According to r2SCAN, Sn(PF6)F [P1] has a r2SCAN band gap before spin-orbit correction of 5.45 eV.
According to r2SCAN, RbCd2F5 [Immm] has a r2SCAN band gap before spin-orbit correction of 4.19 eV.
At the r2SCAN level, LiCdScBr6 [P-31c] shows a r2SCAN band gap before spin-orbit correction of 3.24 eV.
At the r2SCAN level, FrCuCl4 [C2/c] shows a r2SCAN band gap before spin-orbit correction of 0.81 eV.
According to r2SCAN, C10H16MgO14 [P2/m] has a r2SCAN band gap before spin-orbit correction of 2.96 eV.
According to r2SCAN, Hf2Ni2GaBi [I-42d] has a r2SCAN band gap before spin-orbit correction of 0.47 eV.
According to r2SCAN, LiAuCl4 [C2/c] has a r2SCAN band gap before spin-orbit correction of 1.65 eV.
According to r2SCAN, CsLiPbCl6 [P312] has a r2SCAN band gap before spin-orbit correction of 2.16 eV.